Computed values

C12H10ClFN2O2 (space group P-1) by r²SCAN+rVV10 => E_form -0.27 eV atom⁻¹